DFT results

Pt 2-atom cluster supported on TiN(111) with a complete O layer occupying the next layer of N sites
functional: r2SCAN+rVV10
remark: an idealized termination; this method missed its lab check; reactions weren't searched for, so a lower one may exist
energy of a form that breaks surface bonds, relative to the lowest intact form: -2.30 eV

copper (Cu) (Fm3̄m, no. 225), Li diffusion via vacancies, substitutional on the Cu site, paired with V_Cu
functional: RPBE on r2SCAN geometries
remark: the same calculation in r2SCAN missed its lab check on differences between solutes
activation energy of diffusion with equilibrium vacancies: 1.57 eV
activation energy of diffusion at a fixed vacancy concentration: 0.61 eV